Simulation summary

compound & space group & method & remark & result \\
\hline
HfIrZr(311) & Fmmm & the study of a molecule's splitting in DFT (r2SCAN, on a path from the gas that only a learned potential relaxed) & on (311) & energy barrier for dissociating gaseous H$_2$O on the surface (r²SCAN) 0.00 eV \\
BrCl$_2$Cr & C2/m & r2SCAN+rVV10 & - & cell volume per atom 23.6 Å³/atom \\
CuNi$_7$S$_{16}$ & P-1 & hybrid DFT (HSE06) & - & cell volume per atom 15.8 Å³/atom \\
GaGe$_3$La$_2$Pd$_4$ & P-4m2 & DFT (r2SCAN) & - & theoretical density 8.46 g/cm^3; formation energy ΔE$_{cp}$ relative to the most competing phases -6 meV/atom; crystal binding energy relative to isolated atoms 4.77 eV/atom; density of states at the Fermi energy 0.57 per eV per atom \\
GaCr8Ti7F48 & I4/mmm & r2SCAN+U & - & theoretical density 2.97 g/cm^3; formation energy ΔE$_{cp}$ relative to the most competing phases 83 meV/atom; density of states at the Fermi energy 0.21 per eV per atom \\
H$_{48}$Mn$_8$Na$_7$SnSr$_8$ & Cm & DFT (r2SCAN) & the magnetic order is undecided & net magnetic moment μ 0.10 μB/atom \\
Ag$_4$HgS$_7$Si$_2$ & Cc & DFT (r2SCAN) & - & shear modulus 15 GPa; Young's modulus E 40 GPa \\
HgPr$_2$Si$_2$ & P4/mbm & DFT (r2SCAN) & - & mean energy for a set of vacant lattice sites 1.60 eV \\
CN$_2$Ti$_8$ & C2/m & DFT (r2SCAN) & - & formation energy per atom -0.97 eV/atom \\
Ga$_2$HfPd(010) & Pnma & DFT (r2SCAN) & - & work function Φ 4.44 eV \\
Sn8Ge15VO48 & P1 & hybrid DFT (HSE06) & - & calculated band gap 2.19 eV \\
Rh$_2$Ti & Pnma & DFT (r2SCAN) & - & elongation of the equilibrium crystal habit 1.01; equilibrium morphology flatness 1.01; surface area fraction of the dominant form on the equilibrium crystal shape 19.2 %; ⟨γ⟩_Wulff 2.39 J/m²; formation energy ΔE$_f$ for a 5 nm crystallite -0.522 eV/atom; Wulff shape sphericity Ψ 0.97 \\